Computed values

monoclinic HfO2 in P21/c, Nb on Hf's site next to Si on Hf's site, charge -2, spin 1/2, about C1 symmetry, nucleus: Nb with 7 O at 2.09 to 2.30 Å, part of the defect and with the most spin by DD-PBE0 on HSE06 geometries (remark: transition-metal guests' couplings missed their lab check; may be spin-contaminated; much of the isotropic part may be the PAW potential's error; the PAW potential put a test molecule's isotropic part far off; the orbital term is left out, and may be large) => isotropic ⁹³Nb hyperfine coupling a -500 MHz
monoclinic ZrO2 in P21/c, C on O's site next to Nb on Zr's site, charge 0, spin 1/2, on the O site with 4 Zr at a mean 2.21 Å, about C1 symmetry, nucleus: Nb with 6 O at 1.94 to 2.33 Å and 1 C at 2.01 Å, part of the defect, 2.01 Å from the atom with the most spin by HSE (remark: transition-metal guests' couplings missed their lab check; this charge is never the stable one) => isotropic ⁹³Nb hyperfine coupling a -35.4 MHz, axial ⁹³Nb hyperfine coupling b (A∥ = a + 2b) 5.17 MHz